First-principles data

With Boltzmann equation in r²SCAN, we obtain for tetragonal SrMg3SiN4 [I41/a, no. 88] a share of the lattice thermal conductivity that is tunnelling between modes at 300 K by the Boltzmann equation in r2SCAN of 23.76 %, a ratio of the best direction's lattice thermal conductivity to the worst's at 300 K by the Boltzmann equation in r2SCAN of 1.00, a lattice thermal conductivity in its worst direction at 300 K by the Boltzmann equation in r2SCAN of 3.53 W/(m K), a mean width of the phonons, as a share of their frequency, at 300 K by the Boltzmann equation in r2SCAN of 1.44 %, a mean lattice thermal conductivity at 300 K by the Boltzmann equation in r2SCAN of 3.54 W/(m K) and a mean lattice thermal conductivity in r2SCAN at 300 K in grains of 20 nm of 1.91 W/(m K).
With Boltzmann equation in r²SCAN, we obtain for cubic zinc dioxide a share of the lattice thermal conductivity that is tunnelling between modes at 300 K by the Boltzmann equation in r2SCAN of 3.49 %, a ratio of the best direction's lattice thermal conductivity to the worst's at 300 K by the Boltzmann equation in r2SCAN of 1.00, a lattice thermal conductivity in r2SCAN at 300 K in the worst direction of 12.9 W/(m K), a mean width of the phonons, as a share of their frequency, at 300 K by the Boltzmann equation in r2SCAN of 2.34 % and a mean lattice thermal conductivity at 300 K by the Boltzmann equation in r2SCAN of 12.86 W/(m K).
With Boltzmann equation in r²SCAN+rVV10, we obtain for tetragonal AgIn2PSe2 [I-4m2, no. 119] a share of the lattice thermal conductivity that is tunnelling between modes at 300 K by the Boltzmann equation in r2SCAN of 7.77 %, a ratio of the best direction's lattice thermal conductivity to the worst's at 300 K by the Boltzmann equation in r2SCAN of 2.62, a lattice thermal conductivity in its worst direction at 300 K by the Boltzmann equation in r2SCAN of 0.62 W/(m K), a mean width of the phonons, as a share of their frequency, at 300 K by the Boltzmann equation in r2SCAN of 4.72 %, a mean lattice thermal conductivity at 300 K by the Boltzmann equation in r2SCAN of 1.29 W/(m K) and a mean lattice thermal conductivity in r2SCAN with dispersion forces at 300 K in grains of 20 nm of 0.838 W/(m K).
With Boltzmann equation in r²SCAN+rVV10, we obtain for monoclinic Sr2Cu2ZrS5 [C2/m, no. 12] a share of the lattice thermal conductivity that is tunnelling between modes at 300 K by the Boltzmann equation in r2SCAN of 9.80 %, a ratio of the best direction's lattice thermal conductivity to the worst's at 300 K by the Boltzmann equation in r2SCAN of 2.24, a lattice thermal conductivity in its worst direction at 300 K by the Boltzmann equation in r2SCAN of 1.49 W/(m K), a mean width of the phonons, as a share of their frequency, at 300 K by the Boltzmann equation in r2SCAN of 3.40 %, a mean lattice thermal conductivity at 300 K by the Boltzmann equation in r2SCAN of 2.16 W/(m K) and a mean lattice thermal conductivity in r2SCAN with dispersion forces at 300 K in grains of 20 nm of 1.28 W/(m K).